First-principles data

Crystal	Symmetry	Case	experiment	Functional	Remark	Result
SnAl₄O₇	Pmn2₁	gold on the tin site, 1 of 4 replaced	-	DFT-PBEsol	-	calculated widest gap near the Fermi level 3.027 eV; calculated gap between filled and empty levels 0.098 eV
Li₄NbFe₃O₁₂	P2	manganese on the iron site (site 2 of 3), 1 of 6 replaced	-	DFT (r2SCAN)	not the ground state; doubtful	calculated widest gap near the Fermi level 0.355 eV; calculated gap between filled and empty levels 0.000 eV
ZrS2	P63mc	-	ZrS2 (phase not stated): band gap = 1.68 eV (indirect)	HSE06+D3(BJ)	-	calculated widest gap near the Fermi level 1.480 eV; calculated gap between filled and empty levels 1.480 eV
Pb₃S₂Te	C2/c	silver on the lead site (site 1 of 2), 1 of 18 replaced	-	DFT (LDA)	-	calculated widest gap near the Fermi level 0.589 eV; calculated gap between filled and empty levels 0.000 eV
Sr₂Bi₂O₇	Imma	-	-	revPBE0+SOC	-	calculated widest gap near the Fermi level 2.548 eV; calculated gap between filled and empty levels 2.548 eV
ScInAlN3	P2/m	neutral N vacancy (next to 1 Al, 3 In and 2 Sc), 48-atom cell	-	hybrid DFT (HSE06)	-	calculated widest gap near the Fermi level 2.220 eV; calculated gap between filled and empty levels 0.000 eV
PbBPO5	P3121	neutral P interstitial, 24-atom cell	-	DD-r²SCANH	-	calculated widest gap near the Fermi level 3.782 eV; calculated gap between filled and empty levels 3.782 eV; net spin moment of the cell 1 μB; largest spin moment on one atom 0.295 μB
Hg₂Zn₆S₅Se₃	R3m	tellurium on the selenium site (site 1 of 3), 1 of 9 replaced	-	hybrid DFT (HSE06)	-	calculated widest gap near the Fermi level 0.842 eV; calculated gap between filled and empty levels 0.842 eV